Computed values

* Cs2SnI6 (Fm-3m), Ta substituting for Sn, 1 in 4: PBEsol unit-cell parameter a 11.52 Å, mean dopant–neighbour distance over the 6 closest atoms 2.745 Å, change in cell volume per atom -0.477 %
* LaNdO3 (No. 156): LDA unit-cell parameter a 3.805 Å, lattice parameter c 5.923 Å, ρ 7.406 g/cm^3, average nearest-neighbor distance 2.346 Å, shortest nearest-neighbor distance 2.265 Å
* HfZrTi2O8 (No. 8): r²SCAN unit-cell parameter a 12.68 Å, cell length b 3.862 Å, lattice parameter c 6.795 Å, angle between the a and c axes of the conventional cell 106.7 °
* silicon carbide (No. 156): PBEsol unit-cell parameter a 3.084 Å, lattice parameter c 12.62 Å
* ordered Mg0.25Zn0.75O, (010)-cut slab, about 8 Å thick ({110} on the underlying tetragonal axes): PBE unit-cell parameter a 3.292 Å, cell length b 7.890 Å, average nearest-neighbor distance 1.910 Å, height difference Δz between the highest and lowest atoms 6.959 Å
* 2H-AgCoO2 (P63/mmc): PBEsol unit-cell parameter a 2.843 Å, lattice parameter c 12.22 Å
* InGa2Al3N6 (No. 8), Ge_Ga defect (site 2 of 2), 1 in 6: PBE unit-cell parameter a 11.89 Å, cell length b 3.227 Å, lattice parameter c 7.736 Å, mean dopant–neighbour distance over the 4 closest atoms 1.916 Å, change in cell volume per atom 0.845 %
* Y2ScAlN4 (No. 160): r²SCAN unit-cell parameter a 3.267 Å, lattice parameter c 31.76 Å
* ordered CoSi0.25Ge0.75 (No. 146), Sb_Si defect, 1 in 4: PBE unit-cell parameter a 6.551 Å, lattice parameter c 8.003 Å, mean dopant–neighbour distance over the 13 closest atoms 2.732 Å, change in cell volume per atom 2.795 %
* ordered Sn0.25Ge0.125Si0.625 (No. 8), Al_Si defect (site 1 of 3), 10% Al: PBEsol unit-cell parameter a 8.134 Å, cell length b 8.178 Å, lattice parameter c 5.735 Å, mean dopant–neighbour distance over the 4 closest atoms 2.493 Å, change in cell volume per atom 1.253 %
* In5P4As (R3m), Sn substituting for P (site 4 of 4), 25% Sn: PBEsol unit-cell parameter a 4.208 Å, lattice parameter c 53.86 Å, mean dopant–neighbour distance over the 4 closest atoms 2.824 Å, change in cell volume per atom 6.091 %
* RuVCN (No. 156), Sb_V defect (next to 6 N), 1 in 8: r²SCAN unit-cell parameter a 2.852 Å, lattice parameter c 10.92 Å, mean dopant–neighbour distance over the 6 closest atoms 2.167 Å, change in cell volume per atom 3.309 %
* Sc2Ge2S5 (P-3m1), Br substituting for S (next to 3 Ge and 3 Sc), 1 in 20: rev-vdW-DF2 unit-cell parameter a 3.770 Å, lattice parameter c 15.47 Å, mean dopant–neighbour distance over the 6 closest atoms 2.935 Å, change in cell volume per atom 2.380 %
* wurtzite aluminum arsenide (No. 186): LDA unit-cell parameter a 3.982 Å, lattice parameter c 6.547 Å
* InGaSe3 (No. 161): PBE unit-cell parameter a 6.806 Å, lattice parameter c 18.34 Å
* TiSiO4 (C2), Ta substituting for Ti, 1 in 6: PBEsol unit-cell parameter a 9.198 Å, cell length b 5.176 Å, lattice parameter c 9.201 Å, mean dopant–neighbour distance over the 4 closest atoms 1.847 Å, change in cell volume per atom 0.652 %
* half-Heusler MgCuSb (No. 216), Hg_Cu defect, 1 in 8: PBEsol unit-cell parameter a 6.247 Å, mean dopant–neighbour distance over the 8 closest atoms 2.838 Å, change in cell volume per atom 4.000 %
* ordered Ge0.8Si0.2 (No. 12): PBEsol unit-cell parameter a 13.20 Å, cell length b 3.991 Å, lattice parameter c 9.750 Å, ρ 4.738 g/cm^3, average nearest-neighbor distance 2.418 Å, angle between the a and c axes of the conventional cell 119.6 °
* IrPt4 (No. 87): PBE unit-cell parameter a 6.243 Å, lattice parameter c 3.945 Å
* greenockite (cadmium sulphide), In_Cd defect, 1 in 18: r²SCAN unit-cell parameter a 4.175 Å, lattice parameter c 6.797 Å, mean dopant–neighbour distance over the 4 closest atoms 2.535 Å, change in cell volume per atom 1.008 %
* W3MoS7Se (No. 156), Sb_Se defect, 1 in 4: PBE+D3(BJ) unit-cell parameter a 3.167 Å, lattice parameter c 24.53 Å, mean dopant–neighbour distance over the 3 closest atoms 2.772 Å, change in cell volume per atom 0.576 %
* Hf2ZrTiS8 (No. 10): PBE+D3(BJ) unit-cell parameter a 6.155 Å, cell length b 3.556 Å, lattice parameter c 11.38 Å
* Zn3PbSn2As6 (No. 115): PBE unit-cell parameter a 4.251 Å, lattice parameter c 17.78 Å, ρ 5.635 g/cm^3, average nearest-neighbor distance 2.544 Å, average distance from As to its 4 nearest neighbors 2.595 Å
* NaLiMn2O4 (Pmm2), Ni substituting for Mn (site 2 of 2), 12.5% Ni: PBEsol unit-cell parameter a 2.816 Å, cell length b 4.691 Å, lattice parameter c 6.018 Å, mean dopant–neighbour distance over the 4 closest atoms 1.868 Å, change in cell volume per atom -1.859 %